DFT results

[PBE0-D3(BJ)/SMD//B3LYP-D4 with 12 explicit outer waters] the aqueous half-reaction [Sb(OH)4(H2O)2]⁺ + 2 e⁻ ⇌ [Sb(OH)4]⁻ + 2 H2O (remark: the method's mean absolute error on like measurements is 0.19 V): standard reduction potential vs. SHE = 0.33 V
[r2SCAN-D4/SMD//B3LYP-D4 with no outer waters and a literature proton hydration energy] the aqueous half-reaction [MoOF3(OH)(H2O)]⁻ + e⁻ ⇌ [MoF3(OH)3]²⁻ (remark: the same calculation in ωB97M-V/SMD missed its lab check; the method's mean absolute error on like measurements is 0.26 V; a species may have a lower form): standard reduction potential vs. SHE = -1.38 V
[r2SCAN-D4/SMD//B3LYP-D4 with no outer waters and a literature proton hydration energy] aqueous half-reaction [CrF3(H2O)3] + e⁻ ⇌ [CrF3(H2O)]⁻ + 2 H2O (remark: the same calculation in ωB97M-V/SMD missed its lab check; the method's mean absolute error on like measurements is 0.26 V; a structure keeps a stray imaginary mode): standard reduction potential vs. SHE = -1.22 V
[ωB97M-V/SMD//B3LYP-D4 with 12 explicit outer waters] [Co(OH)2(H2O)4]⁺ + H⁺ + e⁻ = [Co(OH)(H2O)5]⁺ (aqueous) (remark: the method's mean absolute error on like measurements is 0.19 V): standard reduction potential vs. SHE = 1.81 V
[ωB97M-V/SMD//B3LYP-D4 with no outer waters and a literature proton hydration energy] aqueous half-reaction [Cu(NH2OH)(H2O)5]²⁺ + e⁻ ⇌ [Cu(NH2OH)(H2O)3]⁺ + 2 H2O, ligand, in any protonation state: hydroxylamine (remark: this method missed its lab check; the method's mean absolute error on like measurements is 0.49 V): standard reduction potential vs. SHE = 0.72 V
[PBE0-D3(BJ)/SMD//B3LYP-D4 with 12 explicit outer waters] aqueous half-reaction [Sn(C2O4)(OH)2(H2O)2] + 2 H⁺ + 2 e⁻ ⇌ [Sn(C2O4)(H2O)2] + 2 H2O, ligand, in any protonation state: oxalate (remark: the method's mean absolute error on like measurements is 0.19 V): standard reduction potential vs. SHE = 0.25 V
[PBE0-D3(BJ)/SMD//B3LYP-D4 with no outer waters and a literature proton hydration energy] half-reaction [NiF2(H2O)4]⁺(aq) + e⁻ → [NiF2(H2O)4](aq) (remark: the same calculation in ωB97M-V/SMD missed its lab check; the method's mean absolute error on like measurements is 0.38 V): standard reduction potential vs. SHE = 2.28 V
[ωB97M-V/SMD//B3LYP-D4 with no outer waters] aqueous half-reaction [Co(OH)(H2O)5]²⁺ + H⁺ + e⁻ ⇌ [Co(H2O)6]²⁺ (remark: this method missed its lab check; the method's mean absolute error on like measurements is 0.49 V): standard reduction potential vs. SHE = 2.46 V
[r2SCAN-D4/SMD//B3LYP-D4 with no outer waters and a literature proton hydration energy] aqueous half-reaction [MoOCl2(OH)(H2O)2] + e⁻ ⇌ [MoCl2(OH)3(H2O)]⁻ (remark: the same calculation in ωB97M-V/SMD missed its lab check; the method's mean absolute error on like measurements is 0.26 V): standard reduction potential vs. SHE = -0.39 V
[r2SCAN-D4/SMD//B3LYP-D4 with no outer waters and a literature proton hydration energy] half-reaction [Ni(OH)2(H2O)4]⁺(aq) + e⁻ → [Ni(OH)2(H2O)4](aq) (remark: the same calculation in ωB97M-V/SMD missed its lab check; the method's mean absolute error on like measurements is 0.26 V): standard reduction potential vs. SHE = 0.75 V
[r2SCAN-D4/SMD//B3LYP-D4 with 12 explicit outer waters] aqueous half-reaction [Co(HO2)(H2O)5]²⁺ + e⁻ ⇌ [Co(HO2)(H2O)5]⁺, ligand, in any protonation state: peroxide (remark: the method's mean absolute error on like measurements is 0.30 V; a ligand is largely a radical, so the oxidation state is only formal): standard reduction potential vs. SHE = 1.11 V
[PBE0-D3(BJ)/SMD//B3LYP-D4 with no outer waters and a literature proton hydration energy] the aqueous half-reaction [Cu(C4H4O6)(H2O)3] + e⁻ ⇌ [Cu(C4H4O6)(H2O)2]⁻ + H2O, ligand, in any protonation state: L-tartrate (remark: the same calculation in ωB97M-V/SMD missed its lab check; the method's mean absolute error on like measurements is 0.38 V): standard reduction potential vs. SHE = 0.03 V
[r2SCAN-D4/SMD//B3LYP-D4 with 12 explicit outer waters] the aqueous half-reaction [Cu(CO3)(H2O)4] + e⁻ ⇌ [Cu(CO3)(H2O)]⁻ + 3 H2O, ligand, in any protonation state: carbonate (remark: the method's mean absolute error on like measurements is 0.30 V): standard reduction potential vs. SHE = -0.28 V
[r2SCAN-D4/SMD//B3LYP-D4 with 12 explicit outer waters] aqueous half-reaction [MoF4(H2O)2] + e⁻ ⇌ [MoF4(H2O)2]⁻ (remark: the method's mean absolute error on like measurements is 0.30 V): standard reduction potential vs. SHE = -0.30 V
[PBE0-D3(BJ)/SMD//B3LYP-D4 with no outer waters and a literature proton hydration energy] aqueous half-reaction [CeO(H2O)6]²⁺ + e⁻ ⇌ [Ce(OH)2(H2O)5]⁺ (remark: the same calculation in ωB97M-V/SMD missed its lab check; the method's mean absolute error on like measurements is 0.38 V): standard reduction potential vs. SHE = 0.78 V
[PBE0-D3(BJ)/SMD//B3LYP-D4 with no outer waters and a literature proton hydration energy] half-reaction [VF2(H2O)4]⁺(aq) + e⁻ → [VF2(H2O)4](aq) (remark: the same calculation in ωB97M-V/SMD missed its lab check; the method's mean absolute error on like measurements is 0.38 V): standard reduction potential vs. SHE = -0.89 V
[PBE0-D3(BJ)/SMD//B3LYP-D4 with no outer waters and a literature proton hydration energy] aqueous half-reaction [Cu(CH2N5)2(H2O)3] + e⁻ ⇌ [Cu(CH2N5)2]⁻ + 3 H2O, ligand, in any protonation state: 5-aminotetrazolate (remark: the same calculation in ωB97M-V/SMD missed its lab check; the method's mean absolute error on like measurements is 0.38 V): standard reduction potential vs. SHE = 0.66 V
[ωB97M-V/SMD//B3LYP-D4 with 12 explicit outer waters] aqueous half-reaction [Mn(NH3)3(H2O)3]³⁺ + e⁻ ⇌ [Mn(NH3)3(H2O)3]²⁺ (remark: the method's mean absolute error on like measurements is 0.19 V): standard reduction potential vs. SHE = 1.24 V
[r2SCAN-D4/SMD//B3LYP-D4 with 12 explicit outer waters] aqueous half-reaction [RuF4(H2O)2] + e⁻ ⇌ [RuF4(H2O)2]⁻ (remark: the method's mean absolute error on like measurements is 0.30 V): standard reduction potential vs. SHE = 0.36 V
[r2SCAN-D4/SMD//B3LYP-D4 with no outer waters] aqueous half-reaction [MoO2F4]²⁻ + H⁺ + e⁻ ⇌ [MoOF4(OH)]²⁻ (remark: the same calculation in ωB97M-V/SMD missed its lab check; the method's mean absolute error on like measurements is 0.26 V): standard reduction potential vs. SHE = -0.18 V
[PBE0-D3(BJ)/SMD//B3LYP-D4 with no outer waters] aqueous half-reaction [Mn(OH)3(H2O)3] + H⁺ + e⁻ ⇌ [Mn(OH)2(H2O)3] + H2O (remark: the same calculation in ωB97M-V/SMD missed its lab check; the method's mean absolute error on like measurements is 0.38 V): standard reduction potential vs. SHE = 0.64 V
[ωB97M-V/SMD//B3LYP-D4 with 12 explicit outer waters] aqueous half-reaction [Co(OH)4(H2O)2]⁻ + H⁺ + e⁻ ⇌ [Co(OH)3(H2O)2]⁻ + H2O (remark: the method's mean absolute error on like measurements is 0.19 V): standard reduction potential vs. SHE = 1.38 V
[PBE0-D3(BJ)/SMD//B3LYP-D4 with 12 explicit outer waters] aqueous half-reaction [VO(OH)3] + H2O + H⁺ + e⁻ ⇌ [VO(OH)2(H2O)2] (remark: the method's mean absolute error on like measurements is 0.19 V): standard reduction potential vs. SHE = 0.68 V
[PBE0-D3(BJ)/SMD//B3LYP-D4 with no outer waters and a literature proton hydration energy] aqueous half-reaction [CoCl4(H2O)2]⁻ + e⁻ ⇌ [CoCl4]²⁻ + 2 H2O (remark: the same calculation in ωB97M-V/SMD missed its lab check; the method's mean absolute error on like measurements is 0.38 V; a closed shell was kept, though an open one is lower; a structure keeps a stray imaginary mode): standard reduction potential vs. SHE = 2.31 V
[PBE0-D3(BJ)/SMD//B3LYP-D4 with no outer waters and a literature proton hydration energy] the aqueous half-reaction [Ru(C6H5N3)(H2O)5]³⁺ + e⁻ ⇌ [Ru(C6H5N3)(H2O)5]²⁺, ligand, in any protonation state: benzotriazole (remark: the same calculation in ωB97M-V/SMD missed its lab check; the method's mean absolute error on like measurements is 0.38 V): standard reduction potential vs. SHE = 0.86 V
[ωB97M-V/C-PCM//B3LYP-D4 with no outer waters] aqueous half-reaction [MoO(OH)4]⁻ + H2O + H⁺ + e⁻ ⇌ [Mo(OH)5(H2O)]⁻ (remark: the same calculation in ωB97M-V/SMD missed its lab check): standard reduction potential vs. SHE = -0.85 V
[ωB97M-V/C-PCM//B3LYP-D4 with no outer waters and a literature proton hydration energy] aqueous half-reaction [Cr(OH)2(H2O)4]⁺ + e⁻ ⇌ [Cr(OH)2(H2O)3] + H2O (remark: the same calculation in ωB97M-V/SMD missed its lab check): standard reduction potential vs. SHE = -0.65 V
[PBE0-D3(BJ)/SMD//B3LYP-D4 with 12 explicit outer waters] aqueous half-reaction [Fe(OH)(H2O)5]²⁺ + H⁺ + e⁻ ⇌ [Fe(H2O)6]²⁺ (remark: the method's mean absolute error on like measurements is 0.19 V): standard reduction potential vs. SHE = 0.94 V
[PBE0-D3(BJ)/SMD//B3LYP-D4 with no outer waters] aqueous half-reaction [Ir(OH)6]²⁻ + H⁺ + e⁻ ⇌ [Ir(OH)5(H2O)]²⁻ (remark: the same calculation in ωB97M-V/SMD missed its lab check; the method's mean absolute error on like measurements is 0.38 V): standard reduction potential vs. SHE = -0.04 V
[r2SCAN-D4/SMD//B3LYP-D4 with no outer waters and a literature proton hydration energy] half-reaction [NiCl2(H2O)4]⁺(aq) + e⁻ → [NiCl2(H2O)4](aq) (remark: the same calculation in ωB97M-V/SMD missed its lab check; the method's mean absolute error on like measurements is 0.26 V; spin-contaminated): standard reduction potential vs. SHE = 1.95 V
[r2SCAN-D4/SMD//B3LYP-D4 with 12 explicit outer waters] [Ru(OH)2(H2O)4]⁺ + H⁺ + e⁻ = [Ru(OH)(H2O)5]⁺ (aqueous) (remark: the method's mean absolute error on like measurements is 0.30 V): standard reduction potential vs. SHE = -0.59 V
[LC-ωPBE-D3(BJ)/SMD//B3LYP-D4 with no outer waters and a literature proton hydration energy] the aqueous half-reaction [CeF6]²⁻ + e⁻ ⇌ [CeF6]³⁻ (remark: the same calculation in ωB97M-V/SMD missed its lab check; the method's mean absolute error on like measurements is 0.44 V): standard reduction potential vs. SHE = -0.09 V